First-principles data

Formula  Symmetry  Case  Method  Result  expt.
orthorhombic TaRh intermetallic  Cmmm  -  DFT-PBEsol  formation energy -0.44 eV/atom  -
B8 AlAs  -  uniaxial strain ε = -1% along [0001]  LDA+SOC  theoretical band gap 0.00 eV  unstrained AlAs (F-43m): band gap = 2.2 eV (298 K)
Ni2Si  Pnma  -0.75% biaxial strain in the (100) plane  DFT-r2SCAN  density of states within about 0.4 eV of the Fermi level 0.380 states/eV per atom; energy relative to the unstrained cell 1.045 meV/atom; mean in-plane stress, positive in tension -2.406 GPa  -
trigonal cadmium mercury zinc sulfide Cd4HgZnS6  P3m1  using the Cd4HgZnSe6 cell parameters  DFT-PBEsol  bulk modulus 32 GPa  -